When GeCdZn$_{2}$O$_{4}$ [Pm, no. 6] is calculated with DFT (PBEsol), the mean atomic volume is 12.9 Å^3/atom.